formula & symmetry & case & method & remark & result \\
\hline
Nb2TaGeO8 & Pmm2 & at 2 GPa & DFT (PBEsol) & - & near-Fermi-level density of states (DOS, window half-width ≈ 0.4 eV) 0.362 states/eV per atom \\
trigonal ordered W$_{0.5}$Mo$_{0.5}$Al$_{5}$ & #149 & at 12 GPa & DFT-LDA & - & near-Fermi-level density of states (DOS, window half-width ≈ 0.4 eV) 0.167 states/eV per atom \\
tetragonal Hf$_{2}$Ta$_{5}$C$_{7}$ & #139 & +1% uniaxial strain along [110] & DFT (PBE) & - & near-Fermi-level density of states (DOS, window half-width ≈ 0.4 eV) 0.292 states/eV per atom; E$_{strained}$ − E$_{unstrained}$ 2.140 meV/atom; uniaxial stress (tension positive) 5.936 GPa \\
PdFe3 & C2/m & - & r2SCAN meta-GGA & not the ground state & near-Fermi-level density of states (DOS, window half-width ≈ 0.4 eV) 1.030 states/eV per atom; largest on-site spin moment 2.921 Bohr magnetons \\
orthorhombic Ta$_{2}$ReMoS$_{8}$ & #25 & - & DFT (PBE) & - & near-Fermi-level density of states (DOS, window half-width ≈ 0.4 eV) 0.492 states/eV per atom \\
In3Ag5O4 & C2/m & - & DFT (PBEsol) & - & near-Fermi-level density of states (DOS, window half-width ≈ 0.4 eV) 0.229 states/eV per atom \\
rhombohedral RuCo$_{3}$Si$_{8}$ & #166 & at 2 GPa & r2SCAN meta-GGA & - & near-Fermi-level density of states (DOS, window half-width ≈ 0.4 eV) 0.316 states/eV per atom \\
Hf4CN3 & C2/m & C2/m order with 46% unlike pairs & r2SCAN meta-GGA & - & near-Fermi-level density of states (DOS, window half-width ≈ 0.4 eV) 0.236 states/eV per atom \\
trigonal HfVS$_{4}$ & #164 & - & r2SCAN meta-GGA & - & near-Fermi-level density of states (DOS, window half-width ≈ 0.4 eV) 0.348 states/eV per atom; spin polarization P close to the Fermi level 85.13 %; largest on-site spin moment 1.233 Bohr magnetons \\
orthorhombic Ta$_{2}$NbN$_{3}$ & #46 & - & WC & - & near-Fermi-level density of states (DOS, window half-width ≈ 0.4 eV) 0.120 states/eV per atom \\
hexagonal Mg$_{10}$ZnPb & #189 & -0.75% biaxial strain in the (0001) plane & DFT (PBEsol) & - & near-Fermi-level density of states (DOS, window half-width ≈ 0.4 eV) 0.393 states/eV per atom; E$_{strained}$ − E$_{unstrained}$ 0.376 meV/atom; avg. in-plane stress (+ = tension) -0.529 GPa \\
orthorhombic NbWMo$_{2}$S$_{8}$ & #44 & - & GFN1-xTB (tight binding) & - & near-Fermi-level density of states (DOS, window half-width ≈ 0.4 eV) 0.307 states/eV per atom \\
hexagonal TaMo$_{3}$S$_{8}$ & #187 & +3% biaxial strain in the (0001) plane & DFT (PBE) & - & near-Fermi-level density of states (DOS, window half-width ≈ 0.4 eV) 0.179 states/eV per atom \\
orthorhombic TaW$_{3}$S$_{8}$ & #25 & -3% biaxial strain in the (010) plane, other dimensions held & r2SCAN meta-GGA & - & near-Fermi-level density of states (DOS, window half-width ≈ 0.4 eV) 0.253 states/eV per atom \\
WMo2N3 & P-3m1 & +2% biaxial strain in the (0001) plane & DFT (PBEsol) & - & near-Fermi-level density of states (DOS, window half-width ≈ 0.4 eV) 0.460 states/eV per atom; E$_{strained}$ − E$_{unstrained}$ 16.76 meV/atom; avg. in-plane stress (+ = tension) 13.32 GPa \\
tetragonal TiVO$_{4}$ & #113 & -3% uniaxial strain along [001] & r2SCAN meta-GGA & - & near-Fermi-level density of states (DOS, window half-width ≈ 0.4 eV) 0.335 states/eV per atom; spin polarization P close to the Fermi level 98.83 %; largest on-site spin moment 0.776 Bohr magnetons \\
monoclinic NiAuIn$_{2}$ & #10 & +1.5% biaxial strain in the (100) plane & DFT (PBEsol) & - & near-Fermi-level density of states (DOS, window half-width ≈ 0.4 eV) 0.387 states/eV per atom; avg. in-plane stress (+ = tension) 2.014 GPa \\
trigonal Nb$_{3}$MoS$_{7}$Se & #156 & +1% biaxial strain in the (0001) plane & GFN1-xTB (tight binding) & - & near-Fermi-level density of states (DOS, window half-width ≈ 0.4 eV) 0.746 states/eV per atom; E$_{strained}$ − E$_{unstrained}$ 1.768 meV/atom; avg. in-plane stress (+ = tension) 1.408 GPa \\
trigonal Si$_{2}$CGe & #156 & -2.25% uniaxial strain along [0001] & PBE+D3(BJ) & - & near-Fermi-level density of states (DOS, window half-width ≈ 0.4 eV) 0.155 states/eV per atom \\
hexagonal Mg$_{14}$AgSb & #187 & +2% uniaxial strain along [0001], other dimensions held & DFT (PBEsol) & - & near-Fermi-level density of states (DOS, window half-width ≈ 0.4 eV) 0.393 states/eV per atom; E$_{strained}$ − E$_{unstrained}$ 1.997 meV/atom; uniaxial stress (tension positive) 1.496 GPa \\
trigonal Ti$_{4}$S$_{2}$Se$_{3}$Te$_{3}$ & #156 & on the lattice of Mo4S2Se3Te3 & r2SCAN+rVV10+SOC & - & near-Fermi-level density of states (DOS, window half-width ≈ 0.4 eV) 0.653 states/eV per atom \\
Y2Ni12As7 & P-6 & +2% biaxial strain in the (0001) plane & r2SCAN meta-GGA & - & near-Fermi-level density of states (DOS, window half-width ≈ 0.4 eV) 0.602 states/eV per atom \\
monoclinic PbSiGe$_{2}$ & #8 & P1 order with 50% unlike pairs & r2SCAN meta-GGA & - & near-Fermi-level density of states (DOS, window half-width ≈ 0.4 eV) 0.117 states/eV per atom; total energy with respect to the Cm-ordered phase 48.26 meV/atom \\
tetragonal LuMn$_{4}$Al$_{8}$ & #139 & +3.6% shear strain between [110] and [001] & DFT (PBE) & - & near-Fermi-level density of states (DOS, window half-width ≈ 0.4 eV) 0.643 states/eV per atom \\